First-principles data

[r2SCAN] hexagonal La2O3 [P-3m1], Si on La's site next to a vacancy of O, charge +1, at a 4-fold site of O, C1 but nearly Cs symmetry, local vibrational mode: the 2nd highest of 3 (remark: its lab check passed, but had no case like this): harmonic wavenumber = 693 cm-1, harmonic wavenumber (³⁰Si in place of ²⁸Si at the defect's Si) = 688 cm-1
[PBEsol at r2SCAN's lattice] corundum (Al₂O₃), C-N pair (CO–NO), charge +1, C1 symmetry, local vibrational mode: the only one, mainly a stretch of N-C (remark: its lab check passed, but had no case like this; the ground state's spin is unsure): harmonic wavenumber = 1226 cm-1
[PBEsol] amorphous SiO₂ with 4.1 OH/nm², band of the bend of OH bonded to Si (the higher in wavenumber of 2 such; one mode per cell) at the reacting site after the step O-H* + SiMe3(OMe) → O-SiMe2(OMe)* + CH4, lateral cell size 1.5 nm² (remark: such values missed their lab check in r2SCAN+rVV10; one small patch, and a learned potential made the glass; the product may have lower forms): harmonic wavenumber = 1262 cm-1
[PBEsol] β-Si3N4(0001) with 6.0 NH2 and 6.0 NH per nm², band of the symmetric Si-N stretch of NH bonded to two Si (mixed with the rock of SiH3 bonded to N; skeletal bend at SiH3 bonded to N; one mode per cell) at the reacting site after the step N-H* + SiH3(NiPr2) → N-SiH3* + HNiPr2, 1.5 nm² cell (remark: such values missed their lab check in r2SCAN+rVV10; the product may have lower forms): harmonic wavenumber = 789 cm-1